Formula  Symmetry  System  Functional  Result
CrB-type ZrSi  -  -  SevenNet-l3i5 (machine-learned potential)  G<sub>VRH</sub> 62.31 GPa; Hill-averaged Young's modulus 158.8 GPa; ΔE relative to Pnma -2.23 meV/atom; Poisson's ratio ν<sub>H</sub> in the Hill approximation 0.274; polycrystalline P-wave velocity 6.007 km/s; polycrystalline shear wave velocity 3.350 km/s
SrPbRu<sub>2</sub>O<sub>6</sub>  I-42m  +0.5% equibiaxial strain in (001)  MACE-MPA-0 (machine-learned potential)  total energy per atom referenced to zero strain 0.272 meV/atom; average in-plane stress (σ<sub>xx</sub> + σ<sub>yy</sub>)/2 (tensile > 0) 0.677 GPa
Ba<sub>4</sub>Nb<sub>2</sub>O<sub>9</sub>  P6<sub>3</sub>/m  -  PET-MAD-S 1.6 (machine-learned potential)  V/N 17.7 A^3/atom
chalcopyrite CuAlS<sub>2</sub>  -  -  PBE  lowest zone-center optical phonon frequency (negative if imaginary) 79.40 cm^-1
InGa<sub>2</sub>AlAs<sub>4</sub>  Cm  -0.75% [001] uniaxial strain  PET-OMat-S (machine-learned potential)  V/N 25.0 A^3/atom
BeCd<sub>4</sub>Se<sub>2</sub>Te<sub>3</sub>  Cm  +1% [001] uniaxial strain  PBEsol  total energy per atom referenced to zero strain 0.269 meV/atom; uniaxial stress (tension positive) 0.331 GPa
PbSi<sub>2</sub>N<sub>4</sub>  Pm  -  PBE  V/N 12.6 A^3/atom
SnPtS<sub>2</sub>Se<sub>2</sub>  P3m1  -  HSE06@PBE  calculated bandgap energy 0.81 eV